InGaZnO4 (amorphous, low density, 4.75 g/cm³), O atom (bonded to 1 Ga and 2 Zn; 3.29 Å from the defect) at an O vacancy holding one H (charge +1; as H on metal; the missing O was bonded to 1 In and 3 Zn; nearest metals Zn at 1.9 Å, In at 1.9 Å, Zn at 2.0 Å, Zn at 3.1 Å and Zn at 3.2 Å) by HSE06 on r2SCAN geometries (remark: such values missed their lab check; a learned potential made the glass) => electric quadrupole coupling constant C_Q of the O-17 nucleus 4.95 MHz